Formula & Symmetry & Theory & Remark & Result \\
\hline
RuAl6Ge2 & P-62m & DFT (r2SCAN) & - & ratio of the second-largest to the largest principal plasma energy 0.63; fraction of incident solar radiation absorbed by a flat surface 41 %; T_vis (daylight, 10 nm thick film) 13 %; Q_LSP (−ε′/ε″) at 633 nm 0.00; spectral reflectance at 633 nm 58 %; reflectance contrast between polarisations at 633 nm 2 points \\
tantalum trisulfide & P-1 & DFT (r2SCAN) & only rough, in a semimetal & ratio of the second-largest to the largest principal plasma energy 0.62 \\
LiCa2Ge6 & Amm2 & DFT (r2SCAN) & - & ratio of the second-largest to the largest principal plasma energy 0.94; fraction of incident solar radiation absorbed by a flat surface 33 %; T_vis (daylight, 10 nm thick film) 32 %; Q_LSP (−ε′/ε″) at 633 nm 0.44; spectral reflectance at 633 nm 67 %; reflectance contrast between polarisations at 633 nm 37 points \\
BaNd3CuTe4 & R3m & DFT (r2SCAN) & - & ratio of the second-largest to the largest principal plasma energy 0.98; fraction of incident solar radiation absorbed by a flat surface 64 %; T_vis (daylight, 10 nm thick film) 55 %; Q_LSP (−ε′/ε″) at 633 nm 0.00; spectral reflectance at 633 nm 27 %; reflectance contrast between polarisations at 633 nm 6 points \\
La2ZnGaN2 & P4mm & DFT (r2SCAN) & - & ratio of the second-largest to the largest principal plasma energy 1; fraction of incident solar radiation absorbed by a flat surface 46 %; T_vis (daylight, 10 nm thick film) 62 %; Q_LSP (−ε′/ε″) at 633 nm 0.26; spectral reflectance at 633 nm 51 %; reflectance contrast between polarisations at 633 nm 23 points \\
K6InP2 & I4/mcm & r2SCAN+rVV10 & - & ratio of the second-largest to the largest principal plasma energy 0.61; fraction of incident solar radiation absorbed by a flat surface 74 %; T_vis (daylight, 200 nm thick film) 3 %; Q_LSP (−ε′/ε″) at 555 nm 0.00; spectral reflectance at 555 nm 13 %; reflectance contrast between polarisations at 555 nm 3 points \\
zirconium nitride & P-3m1 & r2SCAN+rVV10 & - & ratio of the second-largest to the largest principal plasma energy 0.60; fraction of incident solar radiation absorbed by a flat surface 42 %; T_vis (daylight, 10 nm thick film) 61 %; Q_LSP (−ε′/ε″) at 633 nm 0.39; spectral reflectance at 633 nm 51 %; reflectance contrast between polarisations at 633 nm 55 points \\
YSiS & P4/nmm & DFT (r2SCAN) & - & ratio of the second-largest to the largest principal plasma energy 1; fraction of incident solar radiation absorbed by a flat surface 50 %; T_vis (daylight, 10 nm thick film) 61 %; Q_LSP (−ε′/ε″) at 633 nm 0.24; spectral reflectance at 633 nm 52 %; reflectance contrast between polarisations at 633 nm 35 points \\